Calculated properties

At the OFR2 level, trigonal AlB<sub>2</sub>N<sub>2</sub>P (space group P3m1, #156) shows an onset of strong absorption (10 per μm) of 3.506 eV, a reflectance at 589 nm of 21.77 %, a refractive index at 589 nm of 2.749, an extinction coefficient at 589 nm of 0.012, a refractive index at 193 nm of 3.294 and an extinction coefficient at 193 nm of 1.319. According to r²SCAN, orthorhombic ytterbium(II) iodide (space group Pnnm, #58) has an onset of strong absorption (10 per μm) of 5.016 eV, a reflectance at 589 nm of 11.68 %, a refractive index at 589 nm of 2.038, an extinction coefficient at 589 nm of 0.000, a refractive index at 193 nm of 2.582 and an extinction coefficient at 193 nm of 1.479. According to r²SCAN, tetragonal SrCuSeF (space group P4/nmm, #129) (biaxially strained by -0.75% in the (001) plane) has an onset of strong absorption (10 per μm) of 3.061 eV, a reflectance at 589 nm of 20.26 %, a refractive index at 589 nm of 2.634, an extinction coefficient at 589 nm of 0.091, a refractive index at 193 nm of 2.695 and an extinction coefficient at 193 nm of 0.993. At the HSE06 level, orthorhombic cesium lead iodide (space group Cmcm, #63) shows an onset of strong absorption (10 per μm) of 3.298 eV, a reflectance at 589 nm of 15.65 %, a refractive index at 589 nm of 2.309, an extinction coefficient at 589 nm of 0.000, a refractive index at 193 nm of 1.438 and an extinction coefficient at 193 nm of 0.538. Measurements on CsPbI3 (phase not stated) find a refractive index of 2.46 (at 435 nm). At the mBEEF level, monoclinic Cu<sub>2</sub>AgAsSeS<sub>3</sub> (space group Cm, #8) shows an onset of strong absorption (10 per μm) of 0.878 eV, a reflectance at 589 nm of 27.80 %, a refractive index at 589 nm of 2.946, an extinction coefficient at 589 nm of 0.866, a refractive index at 193 nm of 2.320 and an extinction coefficient at 193 nm of 1.246. According to B3PW91, orthorhombic Ca<sub>4</sub>TeSF<sub>4</sub> (space group Cmmm, #65) (under uniaxial strain of +1.2% in the [010] direction) has an onset of strong absorption (10 per μm) of 4.402 eV, a reflectance at 589 nm of 11.79 %, a refractive index at 589 nm of 2.046, an extinction coefficient at 589 nm of 0.000, a refractive index at 193 nm of 2.821 and an extinction coefficient at 193 nm of 1.449. According to evGW0@r2SCAN, thortveitite (scandium disilicate) (space group C2/m, #12) (at 10 GPa) has an onset of strong absorption (10 per μm) of 8.968 eV, a reflectance at 589 nm of 6.498 %, a refractive index at 589 nm of 1.684, an extinction coefficient at 589 nm of 0.000, a refractive index at 193 nm of 1.826 and an extinction coefficient at 193 nm of 0.000. Experiment gives Sc2Si2O7 (C2/m) at ambient pressure a refractive index of 1.803 (at 589 nm, greatest principal value). At the HSE06+D3 level, triclinic gallium trichloride (space group P-1, #2) (at 8 GPa) shows an onset of strong absorption (10 per μm) of 6.016 eV, a reflectance at 589 nm of 10.37 %, a refractive index at 589 nm of 1.950, an extinction coefficient at 589 nm of 0.000, a refractive index at 193 nm of 2.461 and an extinction coefficient at 193 nm of 0.370. At the evGW0@r2SCAN level, tetragonal Ca<sub>5</sub>Bi<sub>2</sub>O<sub>2</sub> (space group P4/mmm, #123) shows an onset of strong absorption (10 per μm) of 2.723 eV, a reflectance at 589 nm of 23.48 %, a refractive index at 589 nm of 2.880, an extinction coefficient at 589 nm of 0.008, a refractive index at 193 nm of 1.546 and an extinction coefficient at 193 nm of 2.351. At the PBEsol level, tetragonal CsMg<sub>4</sub>N<sub>2</sub>As (space group P4/mmm, #123) shows an onset of strong absorption (10 per μm) of 2.332 eV, a reflectance at 589 nm of 25.99 %, a refractive index at 589 nm of 3.050, an extinction coefficient at 589 nm of 0.285, a refractive index at 193 nm of 1.721 and an extinction coefficient at 193 nm of 2.070. At the HSE06 level, BaSrLaNbO6 (space group Cm) shows an onset of strong absorption (10 per μm) of 5.509 eV, a reflectance at 589 nm of 11.53 %, a refractive index at 589 nm of 2.028, an extinction coefficient at 589 nm of 0.000, a refractive index at 193 nm of 2.554 and an extinction coefficient at 193 nm of 1.191. According to DSH, trigonal Na<sub>2</sub>TeF<sub>6</sub> (space group P-31c, #163) has an onset of strong absorption (10 per μm) of 7.931 eV, a reflectance at 589 nm of 3.435 %, a refractive index at 589 nm of 1.455, an extinction coefficient at 589 nm of 0.000, a refractive index at 193 nm of 1.618 and an extinction coefficient at 193 nm of 0.000. At the r2SCAN+rVV10 level, trigonal SnPt<sub>2</sub>S<sub>4</sub>Se<sub>2</sub> (space group P3m1, #156) shows an onset of strong absorption (10 per μm) of 1.502 eV, a reflectance at 589 nm of 44.63 %, a refractive index at 589 nm of 3.968, an extinction coefficient at 589 nm of 1.996, a refractive index at 193 nm of 2.415 and an extinction coefficient at 193 nm of 1.701. At the HSE06 level, zircon-type scandium vanadate shows an onset of strong absorption (10 per μm) of 5.208 eV, a reflectance at 589 nm of 12.96 %, a refractive index at 589 nm of 2.125, an extinction coefficient at 589 nm of 0.000, a refractive index at 193 nm of 2.518 and an extinction coefficient at 193 nm of 1.090. According to r2SCANh, trigonal Pb<sub>5</sub>ZnS<sub>3</sub>Te<sub>3</sub> (space group P3m1, #156) has an onset of strong absorption (10 per μm) of 1.986 eV, a reflectance at 589 nm of 45.74 %, a refractive index at 589 nm of 5.086, an extinction coefficient at 589 nm of 0.674, a refractive index at 193 nm of 1.194 and an extinction coefficient at 193 nm of 1.889. At the r2SCANh level, rhombohedral Ag<sub>2</sub>HfTeO<sub>6</sub> (space group R3, #146) shows an onset of strong absorption (10 per μm) of 3.964 eV, a reflectance at 589 nm of 12.27 %, a refractive index at 589 nm of 2.078, an extinction coefficient at 589 nm of 0.006, a refractive index at 193 nm of 2.287 and an extinction coefficient at 193 nm of 0.567.